3C-SiC, B-for-Si substitution (B_Si), defect charge of -1
functional: DFT (r2SCAN)
isotropic on-site force constant of B: 15.7 eV/Å²

wurtzite AlN (P63mc), B on N's site, charge -2
functional: DFT-PBEsol
minimum principal value of the onsite force-constant tensor Φii of the boron atom: 18.9 eV/Å²
intermediate principal value of the onsite force-constant tensor Φii of the boron atom: 26.3 eV/Å²
on-site force constant of B along the stiffest direction: 26.3 eV/Å²